DFT results

YNi2Si2 (I4/mmm), (100) surface, 7.8 Å thick by DFT-PBEsol → work function 4.25 eV
NaAlGe (P4/nmm), (100) surface, 8.4 Å thick by DFT-PBEsol → work function 3.29 eV
ε-Ti2N, (001) surface, 6.0 Å thick by DFT-PBEsol → work function 3.20 eV
NbN, (10-10)-oriented film, thickness ≈ 10 Å, Ta substituted for the outermost Nb by DFT-HSE06 (remark: doubtful: this k-mesh is coarse for a metal) → work function 4.04 eV
PtNiAl2 (P4/mmm), (110) surface, 4.2 Å film by DFT-PBEsol → work function 4.96 eV
face-centered cubic Pt, (110) surface, 8.4 Å thick by DFT-PBE → work function 5.40 eV [lab value: work function 5.5 eV (single crystal, (110) face)]
TaWMo (Fmm2), (100) surface, 4.8 Å thick by DFT-r2SCAN → work function 3.99 eV
TiMoN (Imma), (110) surface, 7.4 Å film by DFT-PBEsol → work function 3.49 eV